HgXe7I8F56 (C2/m), (13-1) surface; r2SCAN+rVV10; surface energy σ 0.16 J/m2